DFT results

IrCu (R-3m) by MACE-MPA-0 (machine-learned potential) -> isotropic shear modulus μ (Hill approximation) 95.65 GPa, isotropic Young's modulus in the Voigt–Reuss–Hill (VRH) scheme 254.2 GPa, C11 454.1 GPa, C12 220.1 GPa, C13 136.8 GPa, C33 367.5 GPa
trigonal Al2 Sc1 Si2 (P-3m1) by sX-LDA -> computed energy gap 0.00 eV
Zr8CN (Fm-3m) by TPSS (remark: doubtful: it includes the strain energy of another functional's geometry) -> ΔH_f -0.55 eV atom⁻¹
hexagonal As1 N2 Si1 Ti4 (P-6m2), lattice fixed to that of Ti4AuSiN2 by PBEsol -> mean density of states in a window of roughly ±0.2 eV centred on E_F 0.563 states/eV per atom
rhombohedral Bi2 Sn1 Zn1 (R3m) by HSE06 -> atomic volume 34.6 Å^3/atom
monoclinic Nb3 Pt1 Ta1 (Cm) by PBEsol -> K_0 214 GPa
rhombohedral Al4 As1 In1 P4 (R3m), -2% axial strain in the [1-100] direction by PBEsol -> atomic volume 21.6 Å^3/atom
Mo2GaC MAX phase by HSE06 (remark: without LO-TO splitting) -> highest phonon wavenumber at q = 0 (without LO–TO splitting) 645 cm⁻¹
tetragonal Mg1 O4 Se1 (I-4) by HSEsol -> average electron effective mass 0.61 m_e
tetragonal Al1 Ni2 Pd1 (P4/mmm), P = 7.5 GPa by HSE06 -> lowest ω_opt(Γ) (< 0 if imaginary) 164.4 cm⁻¹
monoclinic C2 F4 Ga1 Lu3 (Cm) by PBEsol -> ΔH_f -2.09 eV atom⁻¹
monoclinic Cd3 Mg1 Se4 (C2/m) by HSE06 -> atomic volume 22.4 Å^3/atom